According to r²SCAN, Sc6B8NF in P3m1 has a bulk modulus B of 173 GPa.
At the r²SCAN level, GdZr6ReO16 (gadolinium zirconium rhenium oxide) in I422 shows a largest local moment of 6.88 μ_B, a μ0M of 0.00 T and an energy of the lowest non-ferromagnetic order relative to the ferromagnetic state of -0.9 meV per magnetic atom.
According to HSE, Ga8Ti8O27S in P1 has a mean atomic volume of 11.9 Å3/atom.
According to r²SCANh, Zn3Be12PtSe16 (zinc beryllium platinum selenide) in I-42m (spin-unpolarized) has a ρ of 4.96 g/cc.
At the HSE level, AcNbO4 (actinium niobium oxide) in I41/a shows a calculated electronic band gap of 6.04 eV.
According to r²SCAN, SnTa2O6 (tin tantalum oxide) in P-1 has a calculated electronic band gap of 3.36 eV.
According to DD-RSH-CAM with spin-orbit coupling, CaNb2O4 in Pbcn has a calculated lowest direct band-to-band transition energy minus band gap in DD-RSH-CAM of 0.16 eV.
According to r²SCAN, Li6PuZr2N6 (lithium plutonium zirconium nitride) in P-31m has a net magnetization of 0.00 μ_B/atom.
According to r²SCAN+rVV10, Na4O3H2 in I4/mmm has a heat of formation of -1.39 eV per atom.
According to r²SCAN, a V_Cu[0] center in Au3CuY3CaSi4 in P63/mmc has a change in net magnetic moment per vacancy of 0.00 μ_B.
At the r²SCAN+rVV10 level, Zn3TeI4 in I-4m2 shows a net magnetization of 0.00 μ_B/atom.
According to HSE, Gd7Cu16ZnO32 (gadolinium copper zinc oxide) in P1 has a mean atomic volume of 11.0 Å3/atom.
At the r²SCAN+rVV10 level, LiAl2O2N in Pnnm shows a shear modulus μ of 75 GPa and a tensile modulus of 191 GPa.
According to BEEF-vdW, the Er-Sc-Ni compound ErScNi in Pm (remark: 4f moments left out) has a net magnetization of 0.00 μ_B/atom.
At the r²SCAN+U level, nickel stannate in R-3 shows a shear modulus μ of 83 GPa and a tensile modulus of 216 GPa.
According to GGA-PBEsol, Ca5LaGe3 (calcium lanthanum germanide) in P3m1 has a mean atomic volume of 30.2 Å3/atom.
According to r²SCAN, the (221) surface of L12 TaCo3 in Pm-3m has a workfunction of 4.59 eV.
According to r²SCAN, LaSc4S6 (lanthanum scandium sulfide) in Cmcm has a heat of formation of -2.25 eV per atom.
According to r²SCAN, TiNbAl5Si (titanium niobium aluminum silicide) in P4/mmm has a heat of formation of -0.44 eV per atom.
According to r²SCAN, Ni5Ta3O12 in R3c has a ρ of 8.01 g/cc, an energy above the convex hull of competing phases of 105 meV per atom, a crystal binding energy relative to isolated atoms of 6.12 eV per atom and a density of states at the Fermi energy of 0.51 per eV per atom.
According to r²SCAN, Pd9Rb3Ge4Si2 in Imma has an average surface energy of the equilibrium crystal shape of 0.83 J/m2, a percentage area of the main crystallographic form in the equilibrium habit of 27 %, a Wulff shape flatness of 1.12, an elongation ratio of the Wulff shape of 1.06, a Wulff crystal sphericity of 0.95 and a formation energy of a 5 nm nanoparticle of -0.337 eV per atom.
At the r²SCAN+rVV10 level, InAsO4 in Cmcm shows an electron density-of-states effective mass of 0.30 m_e, a valence-band DOS effective mass of 2.29 m_e, a minimum energy separation to the next conduction band for states near the CBM of 3.12 eV, a smallest principal value of the conduction-band effective mass tensor of 0.28 m_e, a maximum directional electron effective mass of 0.34 m_e and a splitting between the spin-up and spin-down conduction band minima of 0.00 eV.
According to r²SCAN, the Ta-Mn-Ga-Al compound TaMnGa4Al2 in P-4m2 has a largest local moment of 3.18 μ_B, a μ0M of 0.00 T, an absolute value of the spin polarization at EF of 0.00 % and an energy of the lowest non-ferromagnetic order relative to the ferromagnetic state of -28 meV per magnetic atom.
At the r²SCAN level, Nb2W5C4O2N2 in P63/mmc shows a net magnetization of 0.00 μ_B/atom.
At the r²SCAN+rVV10 level, GeSi7 in R-3m shows a mean atomic volume of 20.3 Å3/atom.
At the r²SCAN+rVV10 level, SnMg2SiP4 in I-4 shows an electron density-of-states effective mass of 0.63 m_e, a valence-band DOS effective mass of 1.48 m_e, a minimum energy separation to the next conduction band for states near the CBM of 0.19 eV, a smallest principal value of the conduction-band effective mass tensor of 0.49 m_e, a maximum directional electron effective mass of 0.56 m_e and a splitting between the spin-up and spin-down conduction band minima of 0.00 eV.
At the r²SCAN level, NaGdBr4 (sodium gadolinium bromide) in P2/c shows a ρ of 4.18 g/cc, an energy above the convex hull of competing phases of 10 meV per atom and a crystal binding energy relative to isolated atoms of 3.74 eV per atom.
At the r²SCAN level, a dilute Cu dopant in TaW3C4 (tantalum tungsten carbide) in P-6m2 shows an enthalpy of solution of Cu of 2.61 eV, an E_sol(Cu) at the solubility limit of 2.61 eV, a volume change per Cu solute atom of -2.6 Å3 and a solution enthalpy difference (at saturation minus from the element) of 0.00 eV.
At the r²SCAN level, NaPaO3 (sodium protactinium oxide) in R3c shows an ε_STH − ε_VBM of 0.87 eV and an EST(h⁺) of 0.11 eV.
According to r²SCAN, CoPdGe2 (cobalt palladium germanide) in Pmc21 has a heat of formation of -0.25 eV per atom.
According to r²SCAN, the (101) surface of Fe4Pd4B (iron palladium boride) in I4/mmm has a workfunction of 4.68 eV.
At the GGA-PBEsol level, Zr3Tl2C2 (zirconium thallium carbide) in P63/mmc shows a ρ of 9.34 g/cc, an energy above the convex hull of competing phases of 46 meV per atom and a density of states at the Fermi energy of 0.37 per eV per atom.